Simulation summary

When MgZnTe2(110) in I-42d, tetragonal (11.1 Å slab) is calculated with DFT-r2SCAN, the surface formation energy is 0.35 J m-2.
When a neutral Mg-on-Cu antisite (Mg_Cu) in Ca2Mg2CuP3 in P6_3/mmc, hexagonal (simulation box of 48 atoms) is calculated with DFT-PBEsol, the calculated gap between the highest occupied and lowest unoccupied levels is 0.000 eV.